monoclinic Sr3Al2As4 [C2/c, no. 15] by r²SCAN -> mean atomic volume 27.0 Å3/atom
tetragonal LiMgBN2 [I-4m2, no. 119] by HISS -> computed Eg (HISS) 4.40 eV, computed HISS minimum direct gap minus fundamental gap 0.76 eV
orthorhombic barium sulfate [Pnma, no. 62] by an optimally tuned hybrid with spin-orbit coupling -> computed band-gap energy 10.30 eV
hexagonal Tm6GaSb2 [P-62m, no. 189] by r²SCAN -> shear modulus of elasticity 36 GPa, E 92 GPa
Fe3Al3Si2 [P1], (10-1) surface by r²SCAN (remark: on the first side of (10−1), N next to Al, H to Fe) -> Ea(NH3* dissociation, r2SCAN) 0.98 eV, r²SCAN transition state energy for dissociative chemisorption of NH3 -0.38 eV
rhombohedral neodymium aluminate [R-3c, no. 167] by HSE06 (remark: 4f levels left out) -> computed direct gap Eg^dir 5.84 eV, computed band gap including spin-orbit coupling 5.78 eV
trigonal Zr2Au2C [P-3m1, no. 164] by r²SCAN -> ΔEf -0.68 eV per atom
orthorhombic Hg2Nb2O7 [Ima2, no. 46] by HSE06 -> computed direct gap Eg^dir 2.74 eV